Calculated properties

ZrTi2Ni3As in P4/nmm by r²SCAN (remark: the magnetic order is undecided) → total magnetic moment per atom 0.0 μ_B/atom
GeIrO3 in Pm by r²SCAN → total magnetic moment per atom 0.0 μ_B/atom
Sc2Be6C4O in R-3m by r²SCAN → total magnetic moment per atom 0.0 μ_B/atom
Cr2Si5O12 in C2 by r2SCAN+U → total magnetic moment per atom 0.0 μ_B/atom
BaBiAs2 in C2/m by r²SCAN → total magnetic moment per atom 0.0 μ_B/atom
ZnIn2SnSb4 in I-4 by r2SCAN+rVV10 → total magnetic moment per atom 0.0 μ_B/atom
BaCa2O3 in Pnma by r²SCAN → total magnetic moment per atom 0.0 μ_B/atom
chromium orthovanadate (CrVO4) in P2/c by r2SCAN+U → total magnetic moment per atom 0.0 μ_B/atom
Sc7Si3 in P312 by r²SCAN (remark: the magnetic order is undecided) → total magnetic moment per atom 0.0 μ_B/atom
Mg3O2(TeO3) in P-1 by r2SCAN+rVV10 → total magnetic moment per atom 0.0 μ_B/atom
TmFePd6 in P4/mmm by r²SCAN (remark: 4f moments left out) → total magnetic moment per atom 0.5 μ_B/atom
BaPdSc2O6 in Cmcm by r2SCAN+rVV10 → total magnetic moment per atom 0.0 μ_B/atom
MoCoPd3P5 in Pnma by r2SCAN+rVV10 → total magnetic moment per atom 0.0 μ_B/atom
CaAl5P3 in R3m by r²SCAN → total magnetic moment per atom 0.0 μ_B/atom
La2Co2S5 in Pm by r2SCAN+rVV10 → total magnetic moment per atom 0.0 μ_B/atom
Ti3VCrMnC in F-43m by r²SCAN → total magnetic moment per atom 0.4 μ_B/atom
Ga2HfO5 in P63/mmc by r²SCAN → total magnetic moment per atom 0.0 μ_B/atom
SiB2P4 in I-4 by r2SCAN+rVV10 → total magnetic moment per atom 0.0 μ_B/atom
Sr3SnOSe4 in Pca2_1 by r²SCAN → total magnetic moment per atom 0.0 μ_B/atom
HfFe4Al8 in I4/mmm by r²SCAN → total magnetic moment per atom 0.5 μ_B/atom
TiRu2 in Cmcm by r²SCAN → total magnetic moment per atom 0.0 μ_B/atom
SrMg3In in Pmma by r²SCAN → total magnetic moment per atom 0.0 μ_B/atom
PtTi2O6 in P4_2/mnm by r²SCAN → total magnetic moment per atom 0.0 μ_B/atom
CaMnO(SeO3) in C2 by r2SCAN+U → total magnetic moment per atom 0.0 μ_B/atom